## Cu₁₀Mn₂Fe₃Sn₅S₂₀ [I222]
DFT-r2SCAN results
mean Bader basin volume (Cu): 13.8 Å³
mean Bader basin volume (Mn): 13.8 Å³
mean Bader basin volume (Fe): 13.1 Å³
mean Bader basin volume (Sn): 18.8 Å³
mean Bader basin volume (S): 24.9 Å³